Formula	Symmetry	System	Functional	Result
NaCl-type BaTe	-	-	PET-OMAD-S (machine-learned potential)	ν$_{VRH}$ 0.278; polycrystalline P-wave velocity 3.114 km s⁻¹; shear sound speed (polycrystalline) 1.728 km s⁻¹; Debye temperature Θ$_D$ from the average sound velocity 165.0 K
monoclinic TiMoS$_4$	Pm	-	HSE06+D3(BJ)	computed VBM–CBM gap 0.00 eV
tetragonal InGa$_2$P$_3$	I$\bar{4}$m2	under biaxial strain of -2.4% in the (001) plane	GFN1-xTB (tight binding)	strain energy 8.876 meV atom⁻¹; mean in-plane stress (negative in compression) -2.590 GPa
trigonal ScInN$_2$	P3m1	-3% [1$\bar{1}$00] uniaxial strain	PET-OMat-S (machine-learned potential)	cell volume per atom 15.1 Å³ per atom